trigonal Pt$_2$Ga$_2$Al [P-3m1, #164], interstitial Cl atom / DFT-r2SCAN / ΔV on adding one Cl atom: 16.5 Å3 / net cell magnetic moment change ΔM for one added Cl atom: 0.00 μ_B
HfNb3C4 [Pm-3m], interstitial Cl / DFT-r2SCAN (remark: with one C atom pushed out of its site) / ΔV on adding one Cl atom: 25.4 Å3
tetragonal AgCu$_2$SbTe$_4$ [I-42m, #121], interstitial Cl atom / r2SCAN+rVV10 / ΔV on adding one Cl atom: 11.2 Å3 / net cell magnetic moment change ΔM for one added Cl atom: 0.00 μ_B
orthorhombic Hf$_3$GeN [Cmcm, #63], interstitial Cl atom / DFT-r2SCAN (remark: with one N atom pushed out of its site) / ΔV on adding one Cl atom: 17.9 Å3
Sc2Zn3Ga3 [Pmmm], interstitial Cl / DFT-r2SCAN (remark: with one Zn atom pushed out of its site) / ΔV on adding one Cl atom: 20.8 Å3
tetragonal Nb$_8$Ni$_2$PdSb$_4$ [I-42m, #121], interstitial Cl atom / DFT-r2SCAN / ΔV on adding one Cl atom: 18.6 Å3 / net cell magnetic moment change ΔM for one added Cl atom: 0.00 μ_B
GeAsTe2 [P4/mmm], interstitial Cl / r2SCAN+rVV10 / ΔV on adding one Cl atom: 140.6 Å3 / net cell magnetic moment change ΔM for one added Cl atom: 0.00 μ_B
tetragonal CaCu$_4$P$_2$ [P4$_2$/mnm, #136], interstitial Cl atom / DFT-r2SCAN / ΔV on adding one Cl atom: 38.8 Å3 / net cell magnetic moment change ΔM for one added Cl atom: 0.00 μ_B
cubic YGe$_{64}$ [P-43m, #215], interstitial Cl atom / DFT-r2SCAN / ΔV on adding one Cl atom: 17.7 Å3 / net cell magnetic moment change ΔM for one added Cl atom: 0.00 μ_B
orthorhombic Pt$_7$Ag$_3$ [Amm2, #38], interstitial Cl atom / DFT-r2SCAN / ΔV on adding one Cl atom: 31.4 Å3 / net cell magnetic moment change ΔM for one added Cl atom: 0.00 μ_B
orthorhombic BiIn$_2$Te$_3$ [Immm, #71], interstitial Cl atom / r2SCAN+rVV10 / ΔV on adding one Cl atom: 47.3 Å3 / net cell magnetic moment change ΔM for one added Cl atom: 0.00 μ_B
body-centered tetragonal niobium(IV) oxide [I4$_1$/a, #88], interstitial Cl atom / DFT-r2SCAN / ΔV on adding one Cl atom: 8.6 Å3 / net cell magnetic moment change ΔM for one added Cl atom: 1 μ_B